Computed values

Task: estimate the r2SCAN result for Si3Ge (P-4m2) doped with tellurium to 1.9×10²⁰ cm⁻³ (0.521% of the silicon sites) (ordered alloy host, neutral periodic dopants, site surrounded by 2 Si and 2 Ge, undoped r2SCAN lattice kept, Wyckoff site symmetry mm2, no SOC) (remark: not checked against measurements; another form is close in energy, and other methods may prefer it).
Answer: E_C at 0.33 of ΓZ minus E_CBM (undoped host) 0.189 eV and Δ(E_valley − E_CBM) on doping for the conduction valley at fraction 0.33 from Γ toward Z -0.057 eV

Q: What does LAK on r2SCAN geometries give for Si3Ge (P-4m2) doped with nitrogen to 1.9×10²⁰ cm⁻³ (1.56% of the germanium sites) (chemically ordered alloy, neutral supercell dopants, host r2SCAN lattice constants, m site symmetry, SOC neglected) (remark: not checked against measurements; another form is close in energy, and other methods may prefer it)?
A: The E_C at 0.33 of ΓZ minus E_CBM (undoped host) is 0.156 eV.